DFT results

According to r2SCAN, Cu3Ag3Zn2 (space group Pm) has a σ_abs/V for a small spherical nanoparticle in water at λ = 400–700 nm of 26 μm²/μm³ and a σ_abs/V for a small spherical nanoparticle in water at λ = 700–1350 nm of 1.3 μm²/μm³.

At the r2SCAN level, Sc12Ni6Bi (space group Im-3) shows a σ_abs/V for a small spherical nanoparticle in water at λ = 400–700 nm of 16 μm²/μm³ and a σ_abs/V for a small spherical nanoparticle in water at λ = 700–1350 nm of 5.6 μm²/μm³.

According to r2SCAN, LaYNiRh (space group Amm2) has a σ_abs/V for a small spherical nanoparticle in water at λ = 400–700 nm of 14 μm²/μm³ and a σ_abs/V for a small spherical nanoparticle in water at λ = 700–1350 nm of 4.5 μm²/μm³.

At the r2SCAN level, Ba2Ag3Sn (space group Fmmm) shows a σ_abs/V for a small spherical nanoparticle in water at λ = 400–700 nm of 38 μm²/μm³ and a σ_abs/V for a small spherical nanoparticle in water at λ = 700–1350 nm of 5.7 μm²/μm³.

At the r2SCAN level, HfZrCuZn (space group F-43m) shows a σ_abs/V for a small spherical nanoparticle in water at λ = 400–700 nm of 16 μm²/μm³ and a σ_abs/V for a small spherical nanoparticle in water at λ = 700–1350 nm of 5.1 μm²/μm³.

According to r2SCAN, CaCu2ZnGa (space group Imm2) has a σ_abs/V for a small spherical nanoparticle in water at λ = 400–700 nm of 24 μm²/μm³ and a σ_abs/V for a small spherical nanoparticle in water at λ = 700–1350 nm of 3.6 μm²/μm³.

According to r2SCAN, Ni10GeB3 (space group Fm-3m) has a σ_abs/V for a small spherical nanoparticle in water at λ = 400–700 nm of 15 μm²/μm³ and a σ_abs/V for a small spherical nanoparticle in water at λ = 700–1350 nm of 4.7 μm²/μm³.

At the r2SCAN level, Fe2ZrGe (space group Fm-3m) shows a σ_abs/V for a small spherical nanoparticle in water at λ = 400–700 nm of 11 μm²/μm³ and a σ_abs/V for a small spherical nanoparticle in water at λ = 700–1350 nm of 5.1 μm²/μm³.

According to r2SCAN, Ca3Ni6RuB2 (space group R-3m) has a σ_abs/V for a small spherical nanoparticle in water at λ = 400–700 nm of 20 μm²/μm³ and a σ_abs/V for a small spherical nanoparticle in water at λ = 700–1350 nm of 5.0 μm²/μm³.

At the r2SCAN level, LaCu4P3 (space group P4/mmm) shows a σ_abs/V for a small spherical nanoparticle in water at λ = 400–700 nm of 20 μm²/μm³ and a σ_abs/V for a small spherical nanoparticle in water at λ = 700–1350 nm of 7.8 μm²/μm³.

According to r2SCAN, NbNiPd (space group Pmmn) has a σ_abs/V for a small spherical nanoparticle in water at λ = 400–700 nm of 9.6 μm²/μm³ and a σ_abs/V for a small spherical nanoparticle in water at λ = 700–1350 nm of 4.6 μm²/μm³.

At the r2SCAN+rVV10 level, NiRhTe4 (space group C2/m) shows a σ_abs/V for a small spherical nanoparticle in water at λ = 400–700 nm of 17 μm²/μm³ and a σ_abs/V for a small spherical nanoparticle in water at λ = 700–1350 nm of 4.6 μm²/μm³.

At the r2SCAN level, Cu2PdAsSe4 (space group I-4) shows a σ_abs/V for a small spherical nanoparticle in water at λ = 400–700 nm of 19 μm²/μm³ and a σ_abs/V for a small spherical nanoparticle in water at λ = 700–1350 nm of 13 μm²/μm³.

According to r2SCAN, MgZr5In3 (space group P6_3/mcm) has a σ_abs/V for a small spherical nanoparticle in water at λ = 400–700 nm of 13 μm²/μm³ and a σ_abs/V for a small spherical nanoparticle in water at λ = 700–1350 nm of 5.0 μm²/μm³.

According to r2SCAN, MgCu3 (space group Pm-3m) has a σ_abs/V for a small spherical nanoparticle in water at λ = 400–700 nm of 26 μm²/μm³ and a σ_abs/V for a small spherical nanoparticle in water at λ = 700–1350 nm of 0.80 μm²/μm³.

At the r2SCAN level, YSc3Zr2N6 (space group C2/m) shows a σ_abs/V for a small spherical nanoparticle in water at λ = 400–700 nm of 9.8 μm²/μm³ and a σ_abs/V for a small spherical nanoparticle in water at λ = 700–1350 nm of 34 μm²/μm³.